DFT results

With r2SCAN meta-GGA, we obtain for an O interstitial in ordered Na1.2Li2.8SiO4 in P1 a binding energy E_b of one inserted O atom of 0.10 eV, an effective volume of one added oxygen atom of 8.2 Å^3 and an O-induced change in net cell magnetic moment (one atom added) of 0.00 Bohr magnetons. With r2SCAN meta-GGA, we obtain for O in an interstitial position in Nb3Ru in P4/mmm a binding energy E_b of one inserted O atom of 2.53 eV, an effective volume of one added oxygen atom of 7.4 Å^3 and an O-induced change in net cell magnetic moment (one atom added) of 0.00 Bohr magnetons. Calculations on an O interstitial in Cs3SbO4 in P21/m with r2SCAN meta-GGA yield a binding energy E_b of one inserted O atom of -0.73 eV, an effective volume of one added oxygen atom of 5.2 Å^3 and an O-induced change in net cell magnetic moment (one atom added) of 0.00 Bohr magnetons. With DFT (PBEsol), we obtain for O in an interstitial position in ZrPtAu in Pnma a binding energy E_b of one inserted O atom of 1.16 eV, an effective volume of one added oxygen atom of 9.3 Å^3 and an O-induced change in net cell magnetic moment (one atom added) of 0.00 Bohr magnetons.